First-principles data

We ran LDA on InRuI₆ (#5) and found that its net moment is 0.12 μB/atom.

When a neutral Al-on-Ni antisite in CoNiAl6 (R3m) (32-atom cell) is calculated with PBEsol+DMFT, the largest lasting moment of a d shell in the paramagnet is 0.637 μB and the largest instantaneous moment of a d shell is 1.516 μB.

When the (110) face of L10 NiFe (#123) (film 5.2 angstroms in thickness) is calculated with mBEEF (remark: doubtful: it includes the strain energy of another functional's geometry), the surface energy is 2.36 J/m2.

When the (112̄0) face of InAgAu₂Sb (#156) (film 8.6 angstroms in thickness) is calculated with r2SCAN+SOC, the density of states within about 0.2 eV of the Fermi level is 0.301 states/eV per atom.

We ran PET-OMat-S (machine-learned potential) on neutral antisite Pt on the Sc sublattice (Pt_Sc) (site 2 of 2) in Pt₁₂HfSc₃ (#123) (32-atom cell, chemical potentials of the pure elements) and found that its defect formation energy is 4.36 eV.

We ran PBEsol on a neutral Mn vacancy in Mg2CrMn3S8 (R-3m) (28-atom cell) and found that its density of states within about 0.4 eV of the Fermi level is 0.528 states/eV per atom, its spin polarisation near the Fermi level is -29.11 %, its net spin moment of the cell is 18.48 μB and its largest spin moment on one atom is 2.717 μB.

When chromium dinitride (CrN₂) (#187) is calculated with MACE-MPA-0+D3(BJ) (machine-learned potential), the volume is 7.8 Å³/atom.

We ran r2SCAN-L on Rh₆LaSi₃Sb (#187) and found that its density of states within about 0.4 eV of the Fermi level is 0.420 states/eV per atom.

When the (110) face of lanthanum dititanate (La₂Ti₂O₇) (#12) (film 5.8 angstroms in thickness) is calculated with PBEsol, the ionization energy is 6.12 eV.

We ran PBEsol on the (100) surface of Au4Ag5In (C2/m) (7.2 Å film) (remark: doubtful) and found that its density of states within about 0.2 eV of the Fermi level is 0.230 states/eV per atom.

We ran BLYP on CuLaP (#63) and found that its density of states within about 0.4 eV of the Fermi level is 0.624 states/eV per atom.

When a neutral Nb monovacancy (V_Nb) (site 1 of 2) in AlNb₄C₂As (#187) (32-atom cell, chemical potentials of the pure elements) is calculated with rev-vdW-DF2 (remark: doubtful: it includes the strain energy of another functional's geometry), the defect formation energy is 3.23 eV.

When the (010) face of zirconium orthogermanate (ZrGeO₄) (#14) (film 7.0 angstroms in thickness) is calculated with HSE06, the ionization energy is 8.55 eV.

We ran r2SCAN on Cr on the Cd site (Cr_Cd) in cadmium indium oxide (CdIn₂O₄) (#141) (1 of 4 replaced) (remark: doubtful: the run may have ended in a false, metastable or unconverged electronic or spin state) and found that its lattice constant a is 6.525 Å, its lattice constant c is 9.011 Å, its mean distance from the doped site to its 4 nearest neighbours is 2.058 Å and its change in volume per atom is -1.477 %.

We ran rMS-RPBEl on the (100) face of AgPdCaSi₂ (#119) (film 6.3 angstroms in thickness) (remark: doubtful: it includes the strain energy of another functional's geometry) and found that its surface energy is 1.08 J/m2.

When Zr substituting for Cu in Cu2CdSiS4 (Pmn21) (25% Zr) is calculated with PBEsol (remark: doubtful), the net spin moment of the cell is 0.159 μB and the largest spin moment on one atom is 0.051 μB.

When the neutral Ta self-interstitial (Taᵢ) in Ta₃Ba₂NaO₉ (#164) (periodic cell with 30 atoms) is calculated with TASK, the density of states within about 0.4 eV of the Fermi level is 0.208 states/eV per atom.

When the (100) face of Co₂TbB₂ (#139) (film 3.5 angstroms in thickness) is calculated with PBEsol (remark: not the ground state), the mean distance to the nearest neighbour is 2.034 Å, the distance between the film's outermost nuclei is 2.572 Å and the shortest distance between two atoms is 1.797 Å.

We ran rVV10 on Sb₃AsS₆ (#26) and found that its lattice constant a is 3.851 Å, its lattice constant b is 11.06 Å, its lattice constant c is 11.64 Å, its density is 4.239 g/cm³, its mean distance to the nearest neighbour is 2.496 Å and its mean spacing of the layers is 5.820 Å.

When NbZr₂Hf₂N₅ (#107) is calculated with r2SCAN+SOC, the density of states within about 0.2 eV of the Fermi level is 0.295 states/eV per atom.

When neutral antisite As on the Al sublattice (As_Al) in Al₂GaBAs₄ (#25) (64-atom cell, chemical potentials of the pure elements) is calculated with LDA (remark: doubtful: it includes the strain energy of another functional's geometry), the defect formation energy is 2.45 eV.

We ran AM05 on a (110) thin film of AlCoFe₄ (around 8 Å in thickness) and found that its work function is 4.61 eV.

We ran r2SCAN+rVV10 on Te on the Si site (Te_Si) in β-moly disilicide (#180) (1 of 18 replaced) and found that its substitution energy is 4.54 eV.

Experimentally, Li2TiO3 (A) has a formation enthalpy of -1670.7 kJ/mol (298 K). We ran r2SCAN on lithium metatitanate (Li₂TiO₃) (#15) and found that its energy of formation is -2.93 eV/atom.